H-terminated 4H-SiC(11-20), neutral S atom on C's site, 1.07 nm² supercell by RPBE//r2SCAN+rVV10 (remark: r2SCAN+rVV10 missed its lab check; includes a rearrangement of the surface) => segregation energy from the fifth atomic layer to the fourth atomic layer (negative if favourable) -0.01 eV